Calculated properties

crystal  space group  method  remark  energy of mixing from ZrS and ZrSe in the P4/nmm structure [meV/atom]
ordered ZrSe<sub>0.5</sub>S<sub>0.5</sub>  #74  HSE06  doubtful: it includes the strain energy of another functional's geometry  20.48